First-principles data

When the aqueous [Au(C3H2O4)2]⁻ ion (square planar, singlet, ligand bound by 4 carboxyl O; ligand, in any protonation state: malonate) is calculated with B3LYP-D4/C-PCM with 12 explicit outer waters, the average Au–O(carboxyl) bond length is 1.997 Å, the number of hydrogen bonds accepted from the solute by outer-shell water molecules is 0.00 and the number of H-bonds accepted by the solute from the outer waters is 7.